First-principles data

Sc4Ni2Sn5 [P2/m, #10] / DFT (r2SCAN) / interband ε2 (0.5 eV) 70 / interband ε2 (0.75 eV) 46 / interband ε2 (1 eV) 36 / interband ε2 (1.25 eV) 34 / interband ε2 (1.5 eV) 31 / interband ε2 (2 eV) 24
Cu2Ag5Au4 [P2/m] / DFT (r2SCAN) / interband ε2 (3 eV) 5.9 / interband ε2 (5 eV) 3.9
SrMgPt4 [F-43m, #216] / DFT (r2SCAN) / interband ε2 (3 eV) 9.9 / interband ε2 (5 eV) 5.3
Ta4GaP [P4/mcc, #124] / DFT (r2SCAN) / interband ε2 (3 eV) 20 / interband ε2 (5 eV) 11
MgAg12Al3 [P4/mmm] / DFT (r2SCAN) / interband ε2 (0.5 eV) 85 / interband ε2 (0.75 eV) 27 / interband ε2 (1 eV) 9.6 / interband ε2 (1.25 eV) 5.0 / interband ε2 (1.5 eV) 4.0 / interband ε2 (2 eV) 8.1
La5Pb3P [P6_3/mcm, #193] / DFT (r2SCAN) / interband ε2 (0.5 eV) 25 / interband ε2 (0.75 eV) 28 / interband ε2 (1 eV) 28 / interband ε2 (1.25 eV) 16 / interband ε2 (1.5 eV) 14 / interband ε2 (2 eV) 17
ScAu2Al2 [I4/mmm, #139] / DFT (r2SCAN) / interband ε2 (0.5 eV) 39 / interband ε2 (0.75 eV) 26 / interband ε2 (1 eV) 18 / interband ε2 (1.25 eV) 19 / interband ε2 (1.5 eV) 22 / interband ε2 (2 eV) 17
LaCu4 [I4/mmm, #139] / DFT (r2SCAN) / interband ε2 (3 eV) 11 / interband ε2 (5 eV) 5.1
SnBiAs2 [R-3m, #166] / r2SCAN+rVV10 / interband ε2 (0.5 eV) 15 / interband ε2 (0.75 eV) 86 / interband ε2 (1 eV) 61 / interband ε2 (1.25 eV) 95 / interband ε2 (1.5 eV) 74 / interband ε2 (2 eV) 34
La6RuIr2Cl3 [C2/m, #12] / r2SCAN+rVV10 / interband ε2 (3 eV) 11 / interband ε2 (5 eV) 7.9
ScZrCd6 [P-6m2] / DFT (r2SCAN) / interband ε2 (3 eV) 9.4 / interband ε2 (5 eV) 11
Pd2Te2Se [P2_1/m, #11] / DFT (r2SCAN) / interband ε2 (3 eV) 8.0 / interband ε2 (5 eV) 4.5
Ti2NbRh5 [Pbam, #55] / DFT (r2SCAN) / interband ε2 (3 eV) 31 / interband ε2 (5 eV) 11
HfZrFeNi [F-43m, #216] / DFT (r2SCAN) / interband ε2 (0.5 eV) 62 / interband ε2 (0.75 eV) 42 / interband ε2 (1 eV) 34 / interband ε2 (1.25 eV) 23 / interband ε2 (1.5 eV) 17 / interband ε2 (2 eV) 18
DyCuAl [P-62m, #189] / DFT (r2SCAN) / interband ε2 (3 eV) 13 / interband ε2 (5 eV) 6.8
ScHfFeCu [P4mm, #99] / DFT (r2SCAN) / interband ε2 (3 eV) 12 / interband ε2 (5 eV) 9.0